Task: estimate the PET-OMat-S+D3(BJ) (machine-learned potential) result for InGaN2 [P3m1].
Answer: bulk modulus 143 GPa